bare Cu(111) surface, reaction Hf(NEtMe)4 → C12H31HfN4* + H* (by C-H scission; Hf(NEtMe)4 = tetrakis(ethylmethylamido)hafnium) at a full inhibitor layer of acetic acid (bound by AcOH → C2H3O2* + ½ H2; 6.7 per nm²), 1.48 nm² slab cell, gas phase at 10 Pa by transition-state theory on rev-vdW-DF2//r2SCAN+rVV10 (remark: not checked against measurements; a product has no bond to the surface, and might desorb; assumes that the H is carried off; the inhibitors move aside, over an unknown barrier; with estimated vibrations) -> lg(r_net / s⁻¹) per site, competing pathways excluded, T = 150 °C -29.2, lg(r_net / s⁻¹) per site, competing pathways excluded, T = 250 °C -24.4, lg(r_net / s⁻¹) per site, competing pathways excluded, T = 350 °C -21.2
α-cristobalite SiO₂(101) slab bearing 4.9 single silanols (≡Si-OH) per square nanometer of surface, band of the O-H stretch of weakly hydrogen-bonded OH bonded to Si (the higher in wavenumber of 2 such; one mode per cell) at the reacting site after the step Hf-O-H* + ZrCl4 → Hf-O-ZrCl3* + HCl (earlier: HfCl4 binds at O-H and loses Cl as HCl, then H2O replaces the grafted group's Cl with OH, releasing HCl (three times)), slab model with a cell area of 1.6 nm² by r2SCAN+rVV10 (remark: not checked against measurements; the product may have lower forms) -> out-of-plane IR intensity per cell 160 km/mol
amorphous Ga-Zn oxide (Ga:Zn = 1:2), O atom (neighbours Ga at 1.83 Å (which has 4 O), Zn at 1.93 Å (4 O), Zn at 2.00 Å (4 O); 2.56 Å from the defect) at interstitial H (charge 0; as H on metal; nearest metals Zn at 1.9 Å, Zn at 1.9 Å, Zn at 2.8 Å, Ga at 2.9 Å and Ga at 3.4 Å) by HSE06 on r2SCAN geometries (remark: a learned potential made the glass; the structure isn't a minimum in HSE06; this form is never the stable one in HSE06) -> isotropic ¹⁷O hyperfine constant a_iso -8.0 MHz, smallest-magnitude principal value of the ¹⁷O hyperfine tensor -0.2 MHz, principal ¹⁷O HFCC (middle in magnitude) -0.3 MHz, largest-magnitude principal value of the ¹⁷O hyperfine tensor -23.4 MHz
the gas-phase dissociative ionization e⁻ + Mo(CO)2(PH3) → Mo(CO)2⁺ + PH3 + 2 e⁻ by r2SCAN-D4//ωB97X-D3(BJ) (remark: not checked against measurements) -> thermochemical threshold at 0 K 9.25 eV
SiCl3 adsorbed on Si-terminated C54-TiSi2(111) precovered with 8.8 Si per nm², 1.36 nm² cell by r2SCAN+rVV10//rev-vdW-DF2 (remark: the same calculation in rev-vdW-DF2 missed its lab check on clean surfaces) -> reaction energy to form it from the gases HCl, SiH₄ and H₂ -3.33 eV, adsorption energy difference from the bare surface (positive if weaker) -0.07 eV
disordered RuO2 layer on Ru(0001), with 3.8 OH per nm² (a model of ruthenium's native oxide), reaction BuSH → SBu* + H* (by S-H scission; BuSH = butanethiol), 1.57 nm² cell by r2SCAN+rVV10 (remark: this method missed its lab check on barriers; one patch of a glass that a learned potential made) -> activation barrier relative to the adsorbed state 0.29 eV, energy of the transition state with respect to the separated reactants -1.46 eV
single Zr adatom on C49 ZrSi₂(001) with mixed Si/Zr termination, bulk-terminated surface by r2SCAN meta-GGA (remark: not checked against measurements; its lowest form is Zr on Si's site plus Si adatom; a lower path may exist; uses lower magnetic states in which it wasn't relaxed; this ideal face wouldn't be stable in equilibrium) -> Vineyard prefactor for hopping across [100] 10 THz, imaginary frequency at the top of the migration barrier across [100], given as a positive number 2.3 THz
amorphous InGaZnO4 (cooled at 270 K/ps), O atom (bonded to 2 In and 2 Ga; to 1 In and 2 Ga without the defect; 2.90 Å from the defect) at interstitial H (charge -1; as H on metal; nearest metals Ga at 1.6 Å, Zn at 2.3 Å, Zn at 2.5 Å, In at 3.1 Å and Ga at 3.1 Å) by HSE06 on r2SCAN geometries (remark: such values missed their lab check; a learned potential made the glass; usually not the lowest form at this charge) -> C_Q(¹⁷O) 4.16 MHz
surface reaction Ti(C₂H₅)Cl₃* → Ti(C₂H₄)Cl₃* + H* on the Al-terminated γ-TiAl(110) surface by rev-vdW-DF2 (remark: this method missed its lab check; further bonds break past the saddle) -> reaction barrier measured from the adsorbed reactant 0.88 eV
amorphous gallium zinc oxide with an atomic Ga:Zn ratio of 2:1, O atom (of a hydroxyl; neighbours Ga at 1.89 Å (which has 4 O), Ga at 1.89 Å (4 O); H at 1.048 Å; 1.05 Å from the defect) at interstitial H (charge +1; as a hydroxyl; nearest metals Ga at 2.2 Å, Ga at 2.3 Å, Ga at 2.6 Å, Ga at 2.8 Å and Ga at 3.4 Å) by LAK ΔSCF on r2SCAN geometries (remark: a learned potential made the glass; without the cell's charged background, about 0.2 eV higher per unit of positive charge) -> XPS chemical shift ΔE_b of the O 1s level relative to its mean in the defect-free film 1.04 eV
the gas-phase reaction Te(NCO)2 → Te(NCO) + NCO by r2SCAN-D4//PBE0-D3(BJ) (remark: not checked against measurements) -> bond-breaking enthalpy at 298 K 235.2 kJ mol⁻¹
bare monoclinic WO₃(001) substrate, ordered monolayer of the sulfonic acid C10H5F17O3S (R-SO3H → RSO3* + H*, R = 1H,1H,2H,2H-perfluorodecyl, H* on a surface anion), grafting density 3.69 molecules/nm², 2 per simulation cell by optB88-vdW on rev-vdW-DF2 geometries (remark: this kind of calculation missed its lab check; such changes were mostly too negative; protons moved, so the layer isn't quite the equation's product) -> change in work function after coating, taken as the vacuum-level step with band bending neglected 0.13 eV
Sn_Ti substitutional defect in amorphous TiSi, mean of the per-site values by RPBE on r2SCAN geometries (remark: not checked against measurements; a learned potential made the glass; some hops differ from the host atom's; sites were chosen for an easy hop of the host's atom) -> solute–vacancy binding energy for an adjacent Ti vacancy (positive = attraction) 0.07 eV
CH₂NCH surface species on a CoSi₂(111) slab with silicon termination by rev-vdW-DF2 -> nearest surface Si distance from adsorbate C 1.88 Å, nearest surface Co distance from adsorbate N 1.95 Å, C–H bond distance in the adsorbate 1.10 Å, longest C-N bond length in the adsorbate 1.44 Å
m-hafnium oxide, Ni-for-Hf substitution, μ_tot(q = 0) = 2 μB, μ_tot(q = -1) = 1 μB by DD-r2SCAN (remark: the spin is unsure) -> acceptor ionization energy (0/-1) 1.52 eV, (0/-1) charge transition level below the CBM 5.06 eV
organosilicate glass (SiCOH) with CH2 as a quarter of its bridges (modelled as Si32C16O48H32), reaction Si-C + HF → Si-F + H-C of one molecule with one Si-C bond, at one 1.86 Å bond picked as typical, with the attacked Si bonded to 2 O and 2 C, and the leaving C to 2 H and 2 Si at angles of 107°, 110° and 115° to the bond, at the transition state by r2SCAN+rVV10 (remark: the glass is a bond-switching model) -> imaginary vibrational frequency with the remaining glass atoms frozen 483 cm^-1, Si(attacked)–C(leaving) distance 2.15 Å, Si(attacked)–F(molecule) distance 2.01 Å, r(F_mol···H_transferred) 1.29 Å, distance d(C–H) between the leaving and transferred atoms 1.24 Å